the gas-phase dissociative electron attachment e⁻ + SnMe(NMe2)2 → SnMe(NMe2) + NMe2⁻ / PBE0-D3(BJ)//ωB97X-D3(BJ) (remark: not checked against measurements) / reaction threshold energy from thermochemistry at 0 K 0.62 eV
dissociative electron ionisation of an isolated SiFBr3 molecule into SiFBr2⁺, atomic bromine and 2 outgoing electrons / B2GP-PLYP-D3(BJ)//ωB97X-D3(BJ) (remark: not checked against measurements) / reaction threshold energy from thermochemistry at 0 K 11.76 eV
gas-phase dissociative electron attachment e⁻ + Zr(iPr)(OMe)3 → Zr(OMe)3⁻ + iPr / PBE0-D3(BJ)//ωB97X-D3(BJ) (remark: not checked against measurements) / reaction threshold energy from thermochemistry at 0 K 2.33 eV
the gas-phase dissociative ionization e⁻ + Si(SiMe3)F3 → SiF3⁺ + SiMe3 + 2 e⁻ / B2GP-PLYP-D3(BJ)//ωB97X-D3(BJ) (remark: not checked against measurements) / reaction threshold energy from thermochemistry at 0 K 12.81 eV
loss of F⁻ from FeOF on gas-phase electron attachment to leave neutral FeO / ωB97M-V//ωB97X-D3(BJ) (remark: not checked against measurements; a ground state's spin is unsure) / reaction threshold energy from thermochemistry at 0 K 1.58 eV
the gas-phase dissociative ionization e⁻ + HfCp2H2 → HfCp2H + H⁺ + 2 e⁻ / PBE0-D3(BJ)//ωB97X-D3(BJ) (remark: not checked against measurements) / reaction threshold energy from thermochemistry at 0 K 16.64 eV
gas-phase dissociative ionization e⁻ + SiH(NHtBu) → Si(NHtBu) + H⁺ + 2 e⁻ / r2SCAN-D4//ωB97X-D3(BJ) (remark: not checked against measurements) / reaction threshold energy from thermochemistry at 0 K 16.67 eV
the gas-phase dissociative ionization e⁻ + AlMe2Br → AlMeBr + CH3⁺ + 2 e⁻ / r2SCAN-D4//ωB97X-D3(BJ) (remark: not checked against measurements) / reaction threshold energy from thermochemistry at 0 K 13.38 eV
gas-phase dissociative electron attachment e⁻ + 1-C6H12 → nPr + allyl⁻, parent molecule: 1-hexene, allyl: allyl radical / B2GP-PLYP-D3(BJ)//ωB97X-D3(BJ) (remark: not checked against measurements) / reaction threshold energy from thermochemistry at 0 K 2.59 eV
reaction RhCl2(NH2)(g) + e⁻ → RhCl2(g) + NH2⁻(g) / CCSD(T)//ωB97X-D3(BJ) (remark: not checked against measurements; some of this molecule's thresholds have a large triples correction; a ground state's spin is unsure) / reaction threshold energy from thermochemistry at 0 K 1.60 eV
the gas-phase dissociative ionization e⁻ + InHFCl → InFCl + H⁺ + 2 e⁻ / r2SCAN-D4//ωB97X-D3(BJ) (remark: not checked against measurements) / reaction threshold energy from thermochemistry at 0 K 16.36 eV
dissociative electron ionisation of an isolated MoCl2I molecule into MoClI⁺, atomic chlorine and 2 outgoing electrons / PBE0-D3(BJ)//ωB97X-D3(BJ) (remark: not checked against measurements) / reaction threshold energy from thermochemistry at 0 K 12.26 eV
gas-phase dissociative electron attachment e⁻ + PO(OMe) → PO + OCH3⁻ / ωB97M-V//ωB97X-D3(BJ) (remark: not checked against measurements) / reaction threshold energy from thermochemistry at 0 K 2.86 eV
gas-phase dissociative electron attachment e⁻ + SiH3(CH2tBu) → SiH2(CH2tBu) + H⁻ / r2SCAN-D4//ωB97X-D3(BJ) (remark: not checked against measurements) / reaction threshold energy from thermochemistry at 0 K 3.03 eV
gas-phase ion-pair formation e⁻ + MnCp(OH) → MnCp⁺ + OH⁻ + e⁻ / B2GP-PLYP-D3(BJ)//ωB97X-D3(BJ) (remark: not checked against measurements) / reaction threshold energy from thermochemistry at 0 K 9.15 eV
the gas-phase dissociative ionization e⁻ + GeMeCl → GeMe + Cl⁺ + 2 e⁻ / CCSD(T)//ωB97X-D3(BJ) (remark: not checked against measurements) / reaction threshold energy from thermochemistry at 0 K 17.03 eV
dissociative electron ionisation of an isolated MgCl(OH) molecule into Mg(OH)⁺, atomic chlorine and 2 outgoing electrons / r2SCAN-D4//ωB97X-D3(BJ) (remark: not checked against measurements) / reaction threshold energy from thermochemistry at 0 K 12.21 eV
gas-phase dissociative ionization e⁻ + GaMe2(PH3) → GaMe2⁺ + PH3 + 2 e⁻ / B2GP-PLYP-D3(BJ)//ωB97X-D3(BJ) (remark: not checked against measurements) / reaction threshold energy from thermochemistry at 0 K 6.19 eV
dissociative electron capture by gaseous SiHF2Br to give SiHFBr⁻ and atomic fluorine / r2SCAN-D4//ωB97X-D3(BJ) (remark: not checked against measurements) / reaction threshold energy from thermochemistry at 0 K 4.59 eV
dissociative electron ionisation of an isolated WO2F molecule into WO2⁺, atomic fluorine and 2 outgoing electrons / CCSD(T)//ωB97X-D3(BJ) (remark: not checked against measurements; some of this molecule's thresholds have a large triples correction) / reaction threshold energy from thermochemistry at 0 K 14.83 eV
dissociative electron capture by gaseous CHFI2 to give CHI2⁻ and atomic fluorine / r2SCAN-D4//ωB97X-D3(BJ) (remark: not checked against measurements) / reaction threshold energy from thermochemistry at 0 K 2.52 eV
gas-phase ion-pair formation e⁻ + CF3OCF=CF2 → CF2CFO⁻ + CF3⁺ + e⁻, parent molecule: perfluoro(methyl vinyl ether) / B2GP-PLYP-D3(BJ)//ωB97X-D3(BJ) (remark: not checked against measurements) / reaction threshold energy from thermochemistry at 0 K 9.25 eV
gas-phase dissociative electron attachment e⁻ + GeCl3(StBu) → GeCl3⁻ + StBu / ωB97M-V//ωB97X-D3(BJ) (remark: not checked against measurements) / reaction threshold energy from thermochemistry at 0 K -0.80 eV
dissociative (e,2e) reaction of gas-phase SiBrI3 leading to neutral SiI3 and the Br⁺ ion / B2GP-PLYP-D3(BJ)//ωB97X-D3(BJ) (remark: not checked against measurements) / reaction threshold energy from thermochemistry at 0 K 15.19 eV
gas-phase ion-pair dissociation e⁻ + InCl2Br → InCl2⁺ + Br⁻ + e⁻ / PBE0-D3(BJ)//ωB97X-D3(BJ) (remark: not checked against measurements) / reaction threshold energy from thermochemistry at 0 K 8.01 eV
gas-phase dissociative ionization e⁻ + BH2(OMe) → BH2⁺ + OCH3 + 2 e⁻ / ωB97M-V//ωB97X-D3(BJ) (remark: not checked against measurements) / reaction threshold energy from thermochemistry at 0 K 14.17 eV
dissociative (e,2e) reaction of gas-phase CFBr2I leading to neutral CFBrI and the Br⁺ ion / B2GP-PLYP-D3(BJ)//ωB97X-D3(BJ) (remark: this method's mean absolute error is over its lab check's limit) / reaction threshold energy from thermochemistry at 0 K 14.11 eV
gas-phase ion-pair formation e⁻ + Rh(Me-amd)(C2H4) → Rh(C2H4)⁺ + Me-amd⁻ + e⁻, Me-amd: N,N'-dimethylacetamidinato / PBE0-D3(BJ)//ωB97X-D3(BJ) (remark: not checked against measurements) / reaction threshold energy from thermochemistry at 0 K 8.55 eV
gas-phase ion-pair formation e⁻ + GeH2(py) → GeH2⁻ + pyridine⁺ + e⁻, py: pyridine / B2GP-PLYP-D3(BJ)//ωB97X-D3(BJ) (remark: not checked against measurements) / reaction threshold energy from thermochemistry at 0 K 9.22 eV
gas-phase dissociative electron attachment e⁻ + SiMe3(iBu) → SiMe2(iBu) + CH3⁻ / PBE0-D3(BJ)//ωB97X-D3(BJ) (remark: not checked against measurements) / reaction threshold energy from thermochemistry at 0 K 3.82 eV
the gas-phase dissociative electron attachment e⁻ + TaOCl → TaO⁻ + Cl / r2SCAN-D4//ωB97X-D3(BJ) (remark: not checked against measurements; a ground state's spin is unsure; lacks the spin-orbit correction) / reaction threshold energy from thermochemistry at 0 K 3.76 eV
gas-phase dissociative ionization e⁻ + BCl(NMe2) → BCl + NMe2⁺ + 2 e⁻ / CCSD(T)//ωB97X-D3(BJ) (remark: not checked against measurements; a ground state's spin is unsure; the ion is taken intact, though it has a lower isomer) / reaction threshold energy from thermochemistry at 0 K 12.51 eV